(101) facet of SiO2 (α-cristobalite) terminated by NH2 at an areal density of 4.9 nm⁻², band of the twist of CH2 bonded to C and N (3 modes per cell) at the reacting site after the step N-H* + Hf(NEtMe)4 → N-Hf(NEtMe)3* + HNEtMe, 1.6 nm² cell | r2SCAN+rVV10 (remark: not checked against measurements; one of several forms of this termination; the product may have lower forms) | IR band intensity per simulation cell (electric field along the surface normal): 14 km/mol
bare Co(0001), reaction CoCp2 → C10H9Co* + H* (by C-H scission; CoCp2 = bis(cyclopentadienyl)cobalt) at a full inhibitor layer of acetylacetone (enol) (bound by Hacac → C5H7O2* + ½ H2; 2.7 per nm²), less one molecule per cell,, 1.47 nm² cell, gas at 10 Pa | transition-state theory on r2SCAN+rVV10 (remark: not checked against measurements; assumes that the H is carried off; its electronic state is in doubt; with estimated vibrations) | log10 of the net rate per site in s⁻¹ at 150 °C, for this reaction in the absence of competing ones: 4.1 | log10 of the net rate per site in s⁻¹ at 250 °C, for this reaction in the absence of competing ones: 3.5 | log10 of the net rate per site in s⁻¹ at 350 °C, for this reaction in the absence of competing ones: 2.8
atomic fluorine adsorbed on the clean (0001) facet of Ru, coverage 0.99 per nm² | RPBE (remark: the same calculation in r2SCAN+rVV10 missed its lab check) | adsorption energy, defined as E(adsorbate/surface) − E(surface) − E(free adsorbate): -3.78 eV | Ead referenced to 0.5 F2: -2.79 eV
freestanding (101)-oriented rutile GeO2 (P42/mnm) film 6 cation layers thick, 2×1 cell, with 1 H2O taken up on each face per 46 Å² cell | one-shot HSE06 on r2SCAN+rVV10 orbitals and geometries (remark: not checked against measurements; sensitive to the arrangement of H) | IE shift vs. bare film (from bulk Ev, avg. of both faces): 0.10 eV